Simulation summary

Task: estimate the r2SCAN+rVV10 result for the reaction InCl(g) → InCl* (adsorption of a growth species) on clean InP(001)-2×4 with mixed dimers (2.77 nm² cell).
Answer: change in the cell's outward dipole (with the molecule adsorbed, from the slab before adsorption) -0.25 e Å

Q: What does r2SCAN+rVV10 give for the etch step CHF3(g) → CHF2 (on 1 As) + F (on 1 Ga) (CHF3 breaking its C-F bond) on clean (110) facet of GaAs (lateral cell size: 1.35 nm²)?
A: The Δμ$_⊥$ per cell (initial surface → TS, outward positive) is 0.03 e Å and the μ$_⊥$(products adsorbed) − μ$_⊥$(initial surface) per cell, positive toward the vacuum is -0.25 e Å.

Task: estimate the r2SCAN+rVV10 result for the reaction Sn-O-H* + SiMe3(NMe2) → Sn-O-SiMe3* + HNMe2 (next cycle's ligand exchange; following O-H* + SnCl4 → O-SnCl3* + HCl and then O-SnCl3* + H2O → O-SnCl2(OH)* + HCl and then O-SnCl2(OH)* + H2O → O-SnCl(OH)2* + HCl and then O-SnCl(OH)2* + H2O → O-Sn(OH)3* + HCl; the grafted Sn is bonded to one O and one OH of the surface) on α-cristobalite SiO$_2$(101) surface with 4.9 single silanol groups/nm² (computational cell spanning 1.63 nm^2) (remark: the reference surface relaxed to a lower form; the saddle covers only a later part of the step; the starting fragment isn't quite the equation's).
Answer: Δμ$_⊥$ per cell (TS minus unreacted surface, positive toward vacuum) 0.17 e Å

Q: What does r2SCAN+rVV10 give for the etch step ClF3(g) → ClF2 (on 1 Al and 1 O) + F (on 1 Al) (ClF3 breaking its Cl-F bond) on bare a-Al$_2$O$_3$ (lateral cell size: 1.11 nm²) (remark: a lower product lies off this path; one patch of a glass that a learned potential made)?
A: The μ$_⊥$(products adsorbed) − μ$_⊥$(initial surface) per cell, positive toward the vacuum is -0.01 e Å.

Task: estimate the r2SCAN+rVV10 result for the etch step (*Ge)2(*GeH)GeF + F2(g) → (*Ge)(*GeH)GeF2 + *GeF (F2 breaking the Ge-Ge back bond) on H/Ge(100)-(2×1) with H-Ge-Ge-H dimers (lateral cell size: 1.28 nm²).
Answer: Δμ per cell along the outward normal (final minus initial surface, any gaseous product removed) -0.23 e Å

Q: What does r2SCAN+rVV10 give for the etch step NF3(g) → 2 F (each on 1 Sn) + NF (on 1 O) (NF3 breaking its N-F bond) on bare rutile SnO$_2$(110) slab (lateral cell size: 1.29 nm²) (remark: sensitive to the slab's thickness)?
A: The μ$_⊥$(products adsorbed) − μ$_⊥$(initial surface) per cell, positive toward the vacuum is -0.18 e Å.

Q: What does r2SCAN+rVV10 give for the etch step *YF3 + HF(g) → *YF3-F + H (on 1 O), where F is shared with Y (HF splitting its H-F bond) on fluorinated bixbyite Y$_2$O$_3$(111), with 9.3 F per nm² (lateral cell size: 1.94 nm²) (remark: the surface has many forms, and lower ones may exist)?
A: The Δμ$_⊥$ per cell (initial surface → TS, outward positive) is -0.17 e Å and the μ$_⊥$(products adsorbed) − μ$_⊥$(initial surface) per cell, positive toward the vacuum is -0.15 e Å.

Task: estimate the r2SCAN+rVV10 result for the etch step *GaF2 + F2(g) → *GaF2-F + F (on 1 P), where F is shared with Ga (F2 splitting its F-F bond; once the site has reacted with 2 F2) on clean (110) facet of GaP (lateral cell size: 1.25 nm²) (remark: a surface atom is also pulled from its site).
Answer: μ$_⊥$(products adsorbed) − μ$_⊥$(initial surface) per cell, positive toward the vacuum -0.02 e Å

Q: What does r2SCAN+rVV10 give for the etch step (*Si)(*SiH)2SiCl + HF(g) → (*Si)(*SiH)SiClF + *SiH2 (HF breaking the Si-Si chain bond) on Si(110) with a single hydrogen atom chemisorbed on each first-layer silicon atom (lateral cell size: 1.25 nm²)?
A: The Δμ$_⊥$ per cell (initial surface → TS, outward positive) is -0.13 e Å, the Hirshfeld (stockholder) charge of the reacting fluorine atom in the activated complex is -0.19 e, the Hirshfeld (stockholder) charge of the reacting hydrogen atom in the activated complex is 0.02 e and the μ$_⊥$(products adsorbed) − μ$_⊥$(initial surface) per cell, positive toward the vacuum is -0.08 e Å.

Q: What does r2SCAN+rVV10 give for the reaction O-H* + SiI4 → O-SiI3* + HI (first ligand exchange) on hydroxylated monoclinic-phase HfO$_2$($\bar{1}$11) at 2.3 terminal plus 2.3 bridging OH per nm² (computational cell spanning 1.31 nm^2) (remark: the reference surface relaxed to a lower form; the surface rearranged as it relaxed)?
A: The reaction-induced change in the cell's outward surface dipole, with any gaseous byproduct removed, relative to the surface before the step is -0.17 e Å.

Q: What does r2SCAN+rVV10 give for the reaction SiH2Cl2(g) → SiH2Cl* + Cl* (dissociative adsorption; SiH2Cl goes to the N atom and Cl to the Al atom) at two bonded surface atoms (bare Al and bare N) on pristine (10$\bar{1}$0) facet of AlN (computational cell spanning 1.23 nm^2) (remark: the path is probably at a poor site)?
A: The change in the supercell's outward dipole moment upon forming the adsorbed products from the surface before the step is -0.25 e Å.

Task: estimate the r2SCAN+rVV10 result for the reaction O-H* + SiCl4 → O-SiCl3* + HCl (first ligand exchange) on hydroxylated β-Ga$_2$O$_3$(010), with 5.8 terminal OH and 5.8 bridging OH per nm² (computational cell spanning 1.37 nm^2).
Answer: reaction-induced change in the cell's outward surface dipole, with any gaseous byproduct removed, relative to the surface before the step -0.41 e Å

Task: estimate the r2SCAN+rVV10 result for the etch step *ZrF4 + HCl(g) → *ZrF4-Cl + H (on 1 O), where Cl is shared with Zr (HCl splitting its H-Cl bond) on ZrO$_2$($\bar{1}$11) (monoclinic), fluorinated, 18.0 F per nm² (r(Zr–O) 1.97, 1.99 and 2.24 Å, r(Zr–F) 2.02, 2.07, 2.16 and 2.36 Å in the initial state, 1.33 nm² cell) (remark: the product is barely a minimum; the surface is metastable, as it has a lower form).
Answer: μ$_⊥$(products adsorbed) − μ$_⊥$(initial surface) per cell, positive toward the vacuum 0.00 e Å

Task: estimate the r2SCAN+rVV10 result for the etch step (*C)2(*CH)CH + HF(g) → (*C)2(*CH)CF + H2(g) (HF replacing H) on diamond(100)-(2×1), with one H on each dimer atom (1.01 nm² cell).
Answer: Δμ$_⊥$ per cell (initial surface → TS, outward positive) -0.86 e Å and Δμ per cell along the outward normal (final minus initial surface, any gaseous product removed) -0.18 e Å

Q: What does r2SCAN+rVV10 give for the reaction Si2H6(g) → SiH3* + SiH3* (dissociative adsorption; SiH3 goes to the N atom and SiH3 to the Ga atom) at two bonded surface atoms (bare Ga and bare N) on pristine (11$\bar{2}$0) facet of GaN (computational cell spanning 1.14 nm^2)?
A: The reaction-induced change in the cell's outward surface dipole, with any gaseous byproduct removed, relative to the surface before the step is 0.06 e Å.

Q: What does r2SCAN+rVV10 give for the etch step (*Ge)(*GeF)(*Si)SiF + H(g) → (*GeF)(*Si)SiHF + *Ge• (H• breaking the Si-Ge back bond, from the Si side) on F-covered Si$_{0.5}$Ge$_{0.5}$(100) surface (2×1, 1 F on each dimer atom) (at a site with one Si that starts bonded to F at 1.59, Si at 2.35, Ge at 2.39 and Ge at 2.47 Å, whose 2.39 Å bond breaks, 1.22 nm² cell) (remark: one random arrangement of the alloy)?
A: The μ$_⊥$(products adsorbed) − μ$_⊥$(initial surface) per cell, positive toward the vacuum is 0.05 e Å.

Q: What does r2SCAN+rVV10 give for a neutral Sb atom on Si's site in hydrogen-covered Si(001) (2×1 reconstruction, lateral strain +1.5%) (computational cell spanning 2.44 nm^2)?
A: The change in the cell's outward dipole (with Sb in the top atomic layer, from the slab with Sb in the ninth atomic layer) is 0.50 e Å, the change in the cell's outward dipole (with Sb in the second atomic layer, from the slab with Sb in the ninth atomic layer) is 0.36 e Å and the change in the cell's outward dipole (with Sb in the top atomic layer, without that site's H, from the slab with Sb in the ninth atomic layer) is 0.09 e Å.